{"compound": "gaseous MoOCl2(OH2)", "system": "name: aquadichlorooxomolybdenum", "method": "ωB97M-V//ωB97X-D3(BJ)", "remark": "not checked against measurements", "AEA to a weakly bound anionic complex of fragments [eV]": 1.78}
{"compound": "gaseous CH2Cl2", "system": "name: dichloromethane", "method": "CCSD(T)//ωB97X-D3(BJ)", "remark": "not checked against measurements", "AEA to a weakly bound anionic complex of fragments [eV]": 0.60, "negative-ion vertical detachment energy (ion made up of loosely held fragments) [eV]": 3.96}
{"compound": "gaseous OH", "system": "name: hydroxyl radical", "method": "CCSD(T)//ωB97X-D3(BJ)", "adiabatic electron affinity (AEA) [eV]": 1.78}
{"compound": "gaseous BCl2(OH)", "system": "name: dichloro(hydroxy)borane", "method": "r2SCAN-D4//ωB97X-D3(BJ)", "remark": "not checked against measurements; the ion is at best metastable", "adiabatic electron affinity (AEA) [eV]": -0.10, "negative-ion vertical detachment energy [eV]": 1.30}
{"compound": "gaseous SnCl(NEtMe)", "system": "name: chloro(ethylmethylamido)tin", "method": "ωB97M-V//ωB97X-D3(BJ)", "remark": "not checked against measurements", "adiabatic electron affinity (AEA) [eV]": 0.89}
{"compound": "gaseous GaH(SMe)", "system": "name: hydrido(methanethiolato)gallium", "method": "ωB97M-V//ωB97X-D3(BJ)", "remark": "not checked against measurements", "adiabatic electron affinity (AEA) [eV]": 1.75}
{"compound": "gaseous ZnMe(NEt2)", "system": "name: (diethylamido)(methyl)zinc", "method": "B2GP-PLYP-D3(BJ)//ωB97X-D3(BJ)", "remark": "not checked against measurements; the ion is at best metastable", "adiabatic electron affinity (AEA) [eV]": -0.47, "negative-ion vertical detachment energy [eV]": 0.57}
{"compound": "gaseous COS", "system": "name: carbonyl sulfide", "method": "ωB97M-V//ωB97X-D3(BJ)", "remark": "not checked against measurements; the ion is at best metastable", "adiabatic electron affinity (AEA) [eV]": -0.03, "negative-ion vertical detachment energy [eV]": 1.45}
{"compound": "gaseous AlMe2F", "system": "name: fluorodimethylaluminium", "method": "r2SCAN-D4//ωB97X-D3(BJ)", "remark": "not checked against measurements; the ion is at best metastable", "adiabatic electron affinity (AEA) [eV]": 0.21, "negative-ion vertical detachment energy [eV]": 0.99}
{"compound": "gaseous Ge(NHMe)(NEtMe)", "system": "name: (ethylmethylamido)(methylamido)germanium", "method": "ωB97M-V//ωB97X-D3(BJ)", "remark": "not checked against measurements; the ion is at best metastable", "adiabatic electron affinity (AEA) [eV]": -0.20, "negative-ion vertical detachment energy [eV]": 0.32}
{"compound": "gaseous WSCl", "system": "name: chlorosulfidotungsten", "method": "PBE0-D3(BJ)//ωB97X-D3(BJ)", "remark": "not checked against measurements; a ground state's spin is unsure", "adiabatic electron affinity (AEA) [eV]": 1.87, "negative-ion vertical detachment energy [eV]": 1.95}
{"compound": "gaseous SiCl2(StBu)", "system": "name: (tert-butanethiolato)dichlorosilicon", "method": "ωB97M-V//ωB97X-D3(BJ)", "remark": "not checked against measurements", "adiabatic electron affinity (AEA) [eV]": 2.67}